DFT results

crystal, space group, system, functional, remark, result
rhombohedral Ho6WO12, "R-3, #148", -, r²SCAN, -, largest principal value of the r2SCAN BTE lattice thermal conductivity tensor at 300 K 4.90 W/mK
orthorhombic LiMnVO4, "Cmcm, #63", "temperature: 300, mass of: Li, mass: 63.5", "Boltzmann equation in r2SCAN+U, with Li's mass set to 63.5", -, "average frequency-normalised phonon broadening at 300 K from Boltzmann transport in r2SCAN+U with a modified mass for one element 4.05 %; coherence fraction κC/κL at 300 K (r2SCAN+U, BTE, one element's mass changed) 11.59 %; ratio of four-phonon to total scattering for heat-transporting modes at T = 300 K in an r2SCAN+U BTE calculation with the mass of one atomic species altered 11.5 %; phonon MFP at 50% κL accumulation at 300 K from the r2SCAN+U BTE with the atomic mass of one element modified 20.3 nm"
Ir3Te2Se6, R-3, -, r²SCAN, -, bulk modulus 85 GPa
tetragonal Al2MoO6, "P42/mnm, #136", -, r2SCAN's bands fitted to HSE06's (with spin-orbit coupling), -, Eg used (HSE06+SOC) 2.19 eV
tetragonal ZnBeTe2, "P-4m2, #115", (112) surface plane, r2SCAN+rVV10, -, ionization potential 5.45 eV
AuBe5-type ZrCu5, -, -, r2SCAN with the coupling to phonons, -, "Sommerfeld coefficient γ (r2SCAN, SOC-corrected where applicable) 12.37 mJ/(mol K²)"
orthorhombic Li2Tl2GeTe4, "Fmm2, #42", -, HSE, -, calculated energy gap 0.99 eV
orthorhombic Ta2BC, "Cmcm, #63", (010) surface plane, r²SCAN, -, surface energy γ 2.01 J/m²
hexagonal MoRu3, "P-6m2, #187", -, r²SCAN, -, ρ_calc 11.82 g cm⁻³; energy relative to the most stable decomposition products 108 meV atom⁻¹; cohesive energy per atom 6.07 eV per atom; density of states at the Fermi energy 0.97 per eV per atom
SrCa3Mg4Si8O24, P2, -, r2SCAN+rVV10, without LO-TO splitting, ω_max(Γ) 1156 cm-1
hexagonal GdRuSn, "P-62m, #189", -, r²SCAN, -, largest local moment 7.11 μ_B; magnetization 1.30 T; modulus of the electron spin polarization P(EF) 2 %; energy change from FM to the most stable non-FM ordering 5 meV per magnetic atom
tetragonal BaSr3Zr4O12, "P4/mmm, #123", -, r2SCANh, -, heat of formation -3.58 eV per atom
Zn3InAlSe6, R3, (02-21) surface, r2SCAN+rVV10, -, surface energy γ 0.65 J/m²
orthorhombic Sr5Nb5O17, "Pnnm, #58", -, "Meep, on r2SCAN", -, wire-grid PER at 365 nm 0.4 dB; wire-grid transmission for the passed polarisation at 365 nm 96 %
monoclinic Sc5HfN4, "C2/m, #12", -, r²SCAN, -, heat of formation -1.71 eV per atom
orthorhombic Cu3VO6, "Cmc21, #36", -, r2SCAN+U, -, average sound velocity vm 2.85 km s⁻¹; maximum speed of sound in any direction 6.66 km s⁻¹; lowest elastic wave velocity along any direction 2.10 km s⁻¹; longitudinal acoustic impedance of the polycrystalline aggregate 21.4 MRayl; minimum lattice thermal conductivity at 300 K (Cahill model) 0.94 W/mK
tetragonal Cd2GeSe4, "I-42m, #121", -, r2SCAN+rVV10, -, heat of formation -0.54 eV per atom
AgMgInSe3, Cm, -, HSE, -, phonon thermal conductivity in the direction of highest conductivity at 300 K from HSE06 Boltzmann transport calculations 2.24 W/mK
orthorhombic TlWSbO6, "Ima2, #46", -, r²SCAN, -, largest principal value of the r2SCAN BTE lattice thermal conductivity tensor at 300 K 2.02 W/mK
rhombohedral Mg3MoO6, "R-3, #148", -, r²SCAN, -, static k value 27.1
hexagonal La2In, "P63/mmc, #194", (11-24) surface plane, GGA-PBEsol, -, E_vac − EF 3.11 eV
tetragonal Ba2OTe, "P4/nmm, #129", -, r²SCAN, -, heat of formation -2.25 eV per atom
TiMnAs2, P-3m1, (20-21) surface, r²SCAN, -, E_vac − EF 4.23 eV
monoclinic Bi3SbS6, "P21/m, #11", -, AMSET (on r2SCAN's bands), -, μn (photodiode) 36.8 cm²/Vs; mobility μp of holes in the photodiode material 6.2 cm²/Vs